Simulation summary

Pca2_1 HfO$_2$:Zr (75% of cation sites) with the dopants placed in successive adjacent cation planes perpendicular to the polar phase's c axis, stress-free, Zr24Hf8O64 cell, single domain, axis 1 the long one and 3 along the polarization as counted from fluorite
functional: DFT-PBEsol
remark: not checked against measurements
elastic constant C11: 375 GPa
elastic constant C22: 382 GPa
elastic constant C33: 370 GPa
elastic constant C23: 127 GPa
elastic constant C13: 114 GPa
elastic constant C12: 149 GPa

Zn/Zr co-substituted wurtzite AlN with cation-site fractions of 8.33% Zn and 8.33% Zr, (0001) film at -3% biaxial strain, one quasi-random Al40Zn4Zr4N48 cell, single domain
functional: DFT (LDA)
remark: not checked against measurements
elastic constant C11: 391 GPa
elastic constant C12: 184 GPa
elastic constant C13: 131 GPa
elastic constant C33: 391 GPa
elastic constant C44: 81 GPa

wurtzite GaN with Be on 4.17% of the cation sites and O on 4.17% of the anion sites, stress-free, one quasi-random Ga46Be2N46O2 cell, single domain
functional: DFT (r2SCAN)
remark: not checked against measurements
elastic constant C11: 341 GPa
elastic constant C12: 121 GPa
elastic constant C13: 90 GPa
elastic constant C33: 394 GPa
elastic constant C44: 95 GPa

wz-AlN with a cation-site Gd concentration of 16.7%, (0001) film at +2% biaxial strain, one quasi-random Al40Gd8N48 cell, single domain
functional: DFT (r2SCAN)
remark: not checked against measurements
elastic constant C11: 287 GPa
elastic constant C12: 112 GPa
elastic constant C13: 107 GPa
elastic constant C33: 269 GPa
elastic constant C44: 101 GPa

wz-AlN with a cation-site Lu concentration of 16.7%, (0001) film at -1% biaxial strain, one quasi-random Al40Lu8N48 cell, single domain
functional: r2SCAN+rVV10
remark: not checked against measurements
elastic constant C11: 347 GPa
elastic constant C12: 152 GPa
elastic constant C13: 125 GPa
elastic constant C33: 314 GPa
elastic constant C44: 98 GPa

wz-ZnO with a cation-site Mg concentration of 58.3%, stress-free, one quasi-random Mg28Zn20O48 cell, single domain
functional: hybrid DFT (HSE06)
remark: not checked against measurements
elastic constant C11: 207 GPa
elastic constant C12: 110 GPa
elastic constant C13: 97 GPa
elastic constant C33: 178 GPa
elastic constant C44: 52 GPa

Ti-alloyed polar Pca2₁ ZrO$_2$ with Ti on 6.25% of cation sites, (111) film at +3% biaxial strain, one quasi-random Zr30Ti2O64 cell, single domain, axis 1 the long one and 3 along the polarization as counted from fluorite
functional: r2SCAN+rVV10
remark: not checked against measurements; the polar phase is strongly distorted
elastic constant C11: 181 GPa
elastic constant C22: 327 GPa
elastic constant C33: 349 GPa
elastic constant C23: 93 GPa
elastic constant C13: 31 GPa
elastic constant C12: 42 GPa

polar o-ZrO$_2$ co-doped on the cation sublattice with Y (12.5%) and Ta (12.5%), stress-free, one quasi-random Zr24Y4Ta4O64 cell, single domain, axis 1 the long one and 3 along the polarization as counted from fluorite
functional: r2SCAN+rVV10
remark: not checked against measurements
elastic constant C11: 339 GPa
elastic constant C22: 372 GPa
elastic constant C33: 353 GPa
elastic constant C23: 121 GPa
elastic constant C13: 99 GPa
elastic constant C12: 133 GPa

Ca/Si co-substituted wurtzite GaN with cation-site fractions of 8.33% Ca and 8.33% Si, (0001) film at +2% biaxial strain, one quasi-random Ga40Ca4Si4N48 cell, single domain
functional: DFT (r2SCAN)
remark: not checked against measurements
elastic constant C11: 284 GPa
elastic constant C12: 98 GPa
elastic constant C13: 94 GPa
elastic constant C33: 304 GPa
elastic constant C44: 89 GPa

Mg/Ti co-substituted wurtzite AlN with cation-site fractions of 8.33% Mg and 8.33% Ti, (0001) film at -2% biaxial strain, one quasi-random Al40Mg4Ti4N48 cell, single domain
functional: DFT-PBEsol
remark: not checked against measurements
elastic constant C11: 371 GPa
elastic constant C12: 162 GPa
elastic constant C13: 118 GPa
elastic constant C33: 341 GPa
elastic constant C44: 92 GPa

wz-Ga$_{0.75}$Sc$_{0.25}$N with a cation-site La concentration of 2.08%, stress-free, one quasi-random Ga35Sc12LaN48 cell, single domain
functional: DFT (r2SCAN)
remark: not checked against measurements
elastic constant C11: 287 GPa
elastic constant C12: 135 GPa
elastic constant C13: 115 GPa
elastic constant C33: 261 GPa
elastic constant C44: 77 GPa

wz-Al$_{0.75}$Sc$_{0.25}$N with a cation-site Y concentration of 12.5%, stress-free, one quasi-random Al30Sc12Y6N48 cell, single domain
functional: r2SCAN+rVV10
remark: not checked against measurements
elastic constant C11: 276 GPa
elastic constant C12: 148 GPa
elastic constant C13: 128 GPa
elastic constant C33: 205 GPa
elastic constant C44: 95 GPa

wz-GaN with a cation-site Lu concentration of 16.7%, (0001) film at +1% biaxial strain, one quasi-random Ga40Lu8N48 cell, single domain
functional: r2SCAN+rVV10
remark: not checked against measurements
elastic constant C11: 291 GPa
elastic constant C12: 126 GPa
elastic constant C13: 111 GPa
elastic constant C33: 277 GPa
elastic constant C44: 84 GPa

wurtzite Al$_{0.67}$Sc$_{0.33}$N with Mg on 12.5% of the cation sites and compensating vacancies on 4.17% of the N sites, stress-free, one quasi-random Al26Sc16Mg6N46 cell, single domain
functional: r2SCAN+rVV10
remark: not checked against measurements
elastic constant C11: 261 GPa
elastic constant C12: 134 GPa
elastic constant C13: 118 GPa
elastic constant C33: 155 GPa
elastic constant C44: 95 GPa

wz-GaN with a cation-site In concentration of 25%, stress-free, one quasi-random Ga36In12N48 cell, single domain
functional: hybrid DFT (HSE06)
remark: not checked against measurements
elastic constant C11: 323 GPa
elastic constant C12: 127 GPa
elastic constant C13: 98 GPa
elastic constant C33: 345 GPa
elastic constant C44: 86 GPa

wurtzite AlN with Nd on 25% of the cation sites, stress-free, one quasi-random Al36Nd12N48 cell, single domain
functional: DFT (r2SCAN)
remark: not checked against measurements
elastic constant C11: 262 GPa
elastic constant C12: 119 GPa
elastic constant C13: 104 GPa
elastic constant C33: 274 GPa
elastic constant C44: 73 GPa

Ca/Ti co-substituted wurtzite GaN with cation-site fractions of 16.7% Ca and 16.7% Ti, (0001) film at +2% biaxial strain, one quasi-random Ga32Ca8Ti8N48 cell, single domain
functional: DFT (r2SCAN)
remark: not checked against measurements
elastic constant C11: 238 GPa
elastic constant C12: 106 GPa
elastic constant C13: 97 GPa
elastic constant C33: 212 GPa
elastic constant C44: 76 GPa

wz-Ga$_{0.75}$Sc$_{0.25}$N with a cation-site La concentration of 4.17%, stress-free, one quasi-random Ga34Sc12La2N48 cell, single domain
functional: DFT-PBEsol
remark: not checked against measurements
elastic constant C11: 264 GPa
elastic constant C12: 133 GPa
elastic constant C13: 113 GPa
elastic constant C33: 234 GPa
elastic constant C44: 69 GPa

polar o-HfO$_2$ with 3.12% of the cations replaced by Cd and 1.56% of the O sites left vacant as compensation, stress-free, one quasi-random Hf31CdO63 cell, single domain, axis 1 the long one and 3 along the polarization as counted from fluorite
functional: DFT (r2SCAN)
remark: not checked against measurements
elastic constant C11: 374 GPa
elastic constant C22: 397 GPa
elastic constant C33: 398 GPa
elastic constant C23: 131 GPa
elastic constant C13: 113 GPa
elastic constant C12: 144 GPa

w-AlN:In with In at 16.7% of cation sites, located in every other (0001) cation plane, stress-free, Al40In8N48 cell, single domain
functional: r2SCAN+rVV10
remark: not checked against measurements
elastic constant C11: 362 GPa
elastic constant C12: 134 GPa
elastic constant C13: 106 GPa
elastic constant C33: 367 GPa
elastic constant C44: 102 GPa

Zn/Hf co-substituted wurtzite Al$_{0.67}$Sc$_{0.33}$N with cation-site fractions of 2.08% Zn and 2.08% Hf, stress-free, one quasi-random Al30Sc16HfZnN48 cell, single domain
functional: DFT-PBEsol
remark: not checked against measurements
elastic constant C11: 290 GPa
elastic constant C12: 150 GPa
elastic constant C13: 133 GPa
elastic constant C33: 177 GPa
elastic constant C44: 95 GPa

polar o-Hf$_{0.5}$Zr$_{0.5}$O$_2$ co-doped on the cation sublattice with Al (6.25%) and Ta (6.25%), stress-free, one quasi-random Hf14Zr14Al2Ta2O64 cell, single domain, axis 1 the long one and 3 along the polarization as counted from fluorite
functional: hybrid DFT (HSE06)
remark: not checked against measurements
elastic constant C11: 284 GPa
elastic constant C22: 397 GPa
elastic constant C33: 396 GPa
elastic constant C23: 128 GPa
elastic constant C13: 73 GPa
elastic constant C12: 108 GPa

polar o-HfO$_2$ with 6.25% of the cations replaced by Al and 1.56% of the O sites left vacant as compensation, (111) film at -2% biaxial strain, one quasi-random Hf30Al2O63 cell, single domain, axis 1 the long one and 3 along the polarization as counted from fluorite
functional: DFT-PBEsol
remark: not checked against measurements; the polar phase is strongly distorted
elastic constant C11: 334 GPa
elastic constant C22: 406 GPa
elastic constant C33: 414 GPa
elastic constant C23: 141 GPa
elastic constant C13: 123 GPa
elastic constant C12: 141 GPa

HfO$_2$ in the polar orthorhombic Pca2_1 structure with Y replacing 12.5% and Ce replacing 6.25% of the cations, charge-balanced by vacancies on 3.12% of the O sites, stress-free, one quasi-random Hf26Y4Ce2O62 cell, single domain, axis 1 the long one and 3 along the polarization as counted from fluorite
functional: hybrid DFT (HSE06)
remark: not checked against measurements; the polar phase is strongly distorted
elastic constant C11: 341 GPa
elastic constant C22: 411 GPa
elastic constant C33: 401 GPa
elastic constant C23: 132 GPa
elastic constant C13: 104 GPa
elastic constant C12: 124 GPa